Simulation summary

compound & symmetry & system & functional & result \\
\hline
V$_2$SnWS$_8$ & Pmm2 & - & GGA-PBEsol & magnetic moment 0.10 μ_B/atom \\
CoAsO$_4$ & C2/m & (100) in-plane biaxial strain of +2.4%, no out-of-plane cell relaxation & HSE06+D3(BJ) & frequency of the lowest Γ-point optical mode (negative values denote imaginary frequencies) 239.8 cm-1 \\
Hf2Ti3ZrN6 & P-3m1 & - & r²SCAN & DOS within ~0.4 eV of E$_F$ 0.384 states/eV per atom \\
BaSrPdGa & R3m & at 4 GPa & r²SCAN & frequency of the lowest Γ-point optical mode (negative values denote imaginary frequencies) 58.07 cm-1 \\